Simulation summary

[LAK with a full core hole on r2SCAN geometries] amorphous In-Ga-Zn oxide (In:Ga:Zn = 3:2:1), O atom (neighbours Zn at 1.96 Å (which has 4 O), In at 1.99 Å (4 O), In at 2.07 Å (5 O)), defect-free, quenched sample 2, 1 eV broadening, energy scale calibrated to ZnO's measured peak (remark: such values missed their lab check; a learned potential made the glass): oxygen K-edge XAS onset (0.25 Mb cross-section threshold) = 530.88 eV, O K-edge XAS centroid (528–548 eV) = 538.22 eV, location of the 1st of 4 maxima in the O K-edge absorption cross-section = 532.6 eV, energy of the 2nd of 4 peaks in the O K-edge XANES = 535.1 eV, photon energy at the 3rd of 4 O K-edge absorption maxima = 536.8 eV, 4th peak energy in O K-XANES (of 4 peaks) = 542.7 eV
[transition-state theory on RPBE//r2SCAN+rVV10] adsorbate-free rutile GeO2(110), etch step COF2(g) → COF (on 1 O) + F (on 1 Ge) (COF2 breaking its C-F bond), simulation box with 1.07 nm² in-plane area (remark: not checked against measurements; sensitive to the slab's thickness): base-10 logarithm of the reaction rate in s⁻¹ per unoccupied site, starting from the gaseous reactant at 1 Torr and 25 °C = -13.9, base-10 logarithm of the reaction rate in s⁻¹ per unoccupied site, starting from the gaseous reactant at 1 Torr and 250 °C = -7.6, base-10 logarithm of the reaction rate in s⁻¹ per unoccupied site, starting from the gaseous reactant at 1 Torr and 600 °C = -4.0